{"formula": "the gas-phase reaction CH3C(CH2)NH2 → CH3C(CH2)NH + H", "xc": "r2SCAN-D4//PBE0-D3(BJ)", "reaction enthalpy at 298 K [kJ/mol]": 353.9}
{"formula": "gas-phase reaction cyclo[C(CH(CH3)2)CH2CH2C(CH3)CHCH] → cyclo[C(CH(CH3)2)CHCH2C(CH2)CHCH] + H2", "xc": "r2SCAN-D4//PBE0-D3(BJ)", "remark": "not checked against measurements", "reaction enthalpy at 298 K [kJ/mol]": 116.7}
{"formula": "the gas-phase reaction SiMe3Cl + H2O → SiMe2Cl(OH) + CH4", "xc": "ωB97M(2)//PBE0-D3(BJ)", "reaction enthalpy at 298 K [kJ/mol]": -104.2}
{"formula": "the gas-phase protolysis Al(C2H5)3 + CH3OH → Al(C2H5)2(CH3O) + C2H6", "xc": "CCSD(T)//ωB97X-D3(BJ)", "reaction enthalpy at 298 K [kJ/mol]": -154.5}
{"formula": "the gas-phase reaction Al(CH3)2I → Al(CH3)2 + I", "xc": "CCSD(T)//PBE0-D3(BJ)", "remark": "not checked against measurements", "reaction enthalpy at 298 K [kJ/mol]": 363.9}
{"formula": "the gas-phase reaction Ir(MeCp)(cod) + H2 → IrH(cod) + MeCpH", "case": "cod: 1,5-cyclooctadiene", "xc": "r2SCAN-D4//PBE0-D3(BJ)", "remark": "not checked against measurements", "reaction enthalpy at 298 K [kJ/mol]": 225.6}
{"formula": "the gas-phase ligand exchange MoCl4 + AlH(CH3)2 → MoHCl3 + Al(CH3)2Cl", "xc": "r2SCAN-D4//ωB97X-D3(BJ)", "remark": "not checked against measurements", "reaction enthalpy at 298 K [kJ/mol]": -62.4}
{"formula": "the gas-phase reaction Sn(NEtMe)4 + HF → SnF(NEtMe)3 + HNEtMe", "xc": "PBE0-D3(BJ)", "remark": "not checked against measurements", "reaction enthalpy at 298 K [kJ/mol]": -71.5, "reaction entropy at 298 K and 1 bar [J/(mol K)]": 47}
{"formula": "gas-phase reaction AlF2I → AlF2 + I", "xc": "ωB97M-V//PBE0-D3(BJ)", "remark": "not checked against measurements", "reaction enthalpy at 298 K [kJ/mol]": 332.1}
{"formula": "gas-phase reaction Si(CH3)3(N(CH3)2) + HOSiH2OSiH2OH → Si(CH3)3(OSiH2OSiH2OH) + HN(CH3)2", "case": "second reactant: a molecular model of a pair of neighbouring silanols; surface modeled: silica", "xc": "PBE0-D3(BJ)//ωB97X-D3(BJ)", "remark": "not checked against measurements", "reaction enthalpy at 298 K [kJ/mol]": -71.1}
{"formula": "the gas-phase reaction CH3C(CH3)O → CH3C(CH2)O + H", "xc": "r2SCAN-D4//PBE0-D3(BJ)", "remark": "not checked against measurements", "reaction enthalpy at 298 K [kJ/mol]": 380.3}
{"formula": "gas-phase reaction Mo(acac)3 → Mo(acac)2(CH3) + CH3C(O)CHCO", "case": "acac: acetylacetonate", "xc": "RPBE//PBE0-D3(BJ)", "remark": "not checked against measurements", "reaction enthalpy at 298 K [kJ/mol]": 233.0}